Computed values

Compound	Space group	System	Method	Remark	Result	measured
ordered Ge$_{0.125}$Si$_{0.875}$C	P3m1, no. 156	-	r²SCAN	-	volume 10.5 Å³/atom	-
C$_{3}$Cr$_{2}$Nb$_{2}$Si	P3m1, no. 156	(0001) in-plane biaxial strain of -0.5%	PET-OMat-S (machine-learned potential)	-	volume 11.2 Å³/atom	-
fluorite-type silica	-	-	PBEsol	-	lowest optical phonon at the zone centre (negative if imaginary) 277.2 cm⁻¹; mean electronic relative permittivity 4.367	SiO2 (amorphous): electronic permittivity 2.13
Cd$_{3}$Mg$_{3}$S$_{5}$Se	P3m1, no. 156	-	HSE06@PBE	-	calculated smallest direct gap 2.645 eV	-
IrCu2Al3	Fmm2	-	r2SCAN+rVV10	-	calculated band gap 0.00 eV	-
Co$_{4}$NbTi	F$\bar{4}$3m, no. 216	(110) in-plane biaxial strain of +3%	PET-MAD-S 1.6 (machine-learned potential)	-	energy relative to the unstrained cell 24.37 meV/atom; mean in-plane stress, positive in tension 10.32 GPa	-
GeSb$_{2}$Se$_{4}$	I$\bar{4}$m2, no. 119	-	r2SCAN+SOC	doubtful: it includes the strain energy of another functional's geometry	energy of formation -0.14 eV/atom	-
ordered Nb$_{0.25}$Ta$_{0.75}$	Cmmm, no. 65	-	SevenNet-l3i5 (machine-learned potential)	-	energy of formation 0.00 eV/atom	-